* polar orthorhombic (Pca21) Hf0.5Zr0.5O2 with Be on 3.12% of the cation sites and compensating vacancies on 1.56% of the O sites, (111) film at -2% biaxial strain, one quasi-random Zr16Hf15BeO63 cell, uniform polarization reversal through the tetragonal structure: DFT (LDA) (remark: the same calculation in r2SCAN+rVV10 missed its lab check; the tetragonal structure is distorted; real films switch at far lower fields) intrinsic coercive field from the path's steepest slope (forward) 14.3 MV/cm, intrinsic coercive field from the path's steepest slope (backward) 8.7 MV/cm
* clean AlAs(001)-c(4×4)β, reaction HCl(g) → Cl* + H* (dissociative adsorption) at the two atoms of one dimer (bare As and bare As), the dimer is the middle one of its block, 1.28 nm² cell: transition-state theory on r2SCAN+rVV10 (remark: this method missed its lab check on barriers) log10 of the rate of crossing the barrier in s⁻¹ (from the gas at 1 Torr, per free site, 400 °C) -2.0, log10 of the rate of crossing the barrier in s⁻¹ (from the gas at 1 Torr, per free site, 550 °C) -1.0, log10 of the rate of crossing the barrier in s⁻¹ (from the gas at 1 Torr, per free site, 700 °C) -0.3, log10 of the rate constant of crossing the barrier in s⁻¹ (from the adsorbed state, 400 °C) 5.4
* amorphous SiO2 surface with 4.1 OH groups per nm², band of the O-H stretch of hydrogen-bonded OH bonded to Hf and Si (one mode per cell) at the reacting site before the step O-H* + O-HfBr3* → (O)2HfBr2* + HBr (earlier: HfBr4 binds at O-H and loses Br as HBr), 1.5 nm² cell: rev-vdW-DF2 (remark: such values missed their lab check in r2SCAN+rVV10; one small patch, and a learned potential made the glass) harmonic wavenumber 3310 cm-1
* Al_Ga near the pseudomorphic Al0.25Ga0.75N/GaN(0001) heterointerface, 1.0 Å into the GaN from interface 1, the Ga face, (0001), of GaN against Al0.25Ga0.75N, at a site bonded to 4 N, Fermi level at the VBM of GaN, against fcc Al and α-Ga: HISS (remark: one site in one model; a hybrid's energy for a metal is a doubtful reference; not checked against measurements) formation energy (charge 0) -1.94 eV
* amorphous indium gallium zinc oxide with an atomic ratio of In:Ga:Zn = 2:3:1, O atom (bonded to 1 In, 1 Ga and 2 Zn; 3.75 Å from the defect) at interstitial H (charge -1; as H on metal; nearest metals Zn at 1.6 Å, Zn at 1.8 Å, In at 2.6 Å, Ga at 3.1 Å and Ga at 3.4 Å): LAK on r2SCAN geometries (remark: such values missed their lab check; a learned potential made the glass; usually not the lowest form at this charge; includes a lasting rearrangement of the glass) quadrupole coupling C_Q of ¹⁷O -2.87 MHz
* bixbyite indium sesquioxide (Ia-3), substitutional ruthenium impurity at the indium site, on the In site with 6 O neighbours at a mean 2.18 Å, net spin 2 μB at charge +1 and 1 μB at charge 0: DFT-r2SCAN (remark: one charge would lose its carrier to a band) mass-weighted displacement ΔQ between the charge states (+1/0) 1.25 amu^½ Å, largest displacement of an atom between the charge states (+1/0) 0.10 Å
* rutile germanium oxide (P42/mnm), substitutional technetium impurity at the germanium site, net spin 2 μB at charge +1 and 3 μB at charge 0: HSE06 + one-dimensional multiphonon theory (remark: depends on where the coupling is taken; such values missed their lab check badly, and real capture can be far faster) direct multiphonon capture cross-section at 300 K (hole capture at charge 0) 3.2e-19 cm², direct multiphonon capture cross-section at 150 K (hole capture at charge 0) 4.1e-19 cm², direct multiphonon capture cross-section at 450 K (hole capture at charge 0) 3e-19 cm², direct multiphonon capture coefficient at 300 K (hole capture at charge 0) 3.3e-12 cm³/s, activation energy of the capture cross-section near 300 K (hole capture at charge 0) -0.01 eV
* m-hafnium dioxide, complex formed by a substitutional barium impurity at the hafnium site and a substitutional tantalum impurity at the hafnium site, charge -2, spin 1/2, about C1 symmetry, nucleus: Hf with 7 O at 2.05 to 2.25 Å, 3.49 Å from the atom with the most spin: r2SCAN on HSE06 geometries net spin on the atom (in its Voronoi cell) 0.005 electrons
* surface dissociation step AlH2F* + * → AlHF* + H* on Al/Ru-terminated RuAl(110): harmonic transition-state theory on r2SCAN+rVV10//rev-vdW-DF2 (remark: the same calculation in rev-vdW-DF2 missed its lab check on barriers; the slab's lower magnetic state isn't used) log10 of the forward rate constant in s⁻¹ (200 °C) 12.5, log10 of the forward rate constant in s⁻¹ (300 °C) 12.6, log10 of the forward rate constant in s⁻¹ (400 °C) 12.7, log10 of the reaction probability per collision from the gas (300 °C) 0.0
* gas-phase protolysis Pt(CH3)2(cod) + CH3CH(CH3)OH → Pt(CH3CH(CH3)O)(CH3)(cod) + CH4, cod: 1,5-cyclooctadiene: transition-state theory with Eckart tunneling on ωB97M-V//ωB97X-D3(BJ) (remark: this method missed its lab check on rates) log10 of the reaction probability per collision (100 °C, high-pressure limit) -23.4, log10 of the reaction probability per collision (200 °C, high-pressure limit) -20.1, log10 of the reaction probability per collision (300 °C, high-pressure limit) -17.9, log10 of the reaction probability per collision (400 °C, high-pressure limit) -16.3
* bond cleavage in adsorbed MoO2I yielding MoOI* + O* on the Mo/Si termination of tetragonal MoSi2(110): optB88-vdW//rev-vdW-DF2 (remark: the same calculation in rev-vdW-DF2 missed its lab check) activation barrier from the adsorbed reactant 0.45 eV
* cubic yttrium(III) oxide, complex formed by a substitutional germanium impurity at the yttrium site and a substitutional silicon impurity at the yttrium site, charge +2, C1 symmetry, further mode above the host's phonon bands: the 2nd highest of 3, largest on an O with 1 Ge, 2 Y and 3 O as neighbours: DFT-r2SCAN harmonic wavenumber 662 cm-1